When K on Zn's site in wurtzite ZnO in P63mc (charge 0, spin 1/2, about Cs symmetry, nucleus: Zn with 4 O at 1.94 to 2.07 Å, 2.07 Å from the atom with the most spin) is calculated with PBEsol on HSE06 geometries (remark: another electronic state than HSE06's), the zinc-67 nuclear quadrupole coupling constant (NQCC) is 17.8 MHz and the Voronoi atomic spin population ρ is 0.012 electrons.